First-principles data

crystal	method	remark	mass density of the insulator [g/cm³]	optical dielectric constant of the insulator
NbYO₄ gate dielectric on 4H-SiC	r2SCAN	a learned potential made the glass	4.66	4.00
Al₀.₅Zn₀.₅O₀.₉₁N₀.₂₃ gate dielectric on GaN	r2SCAN	a learned potential made the glass	3.78	3.32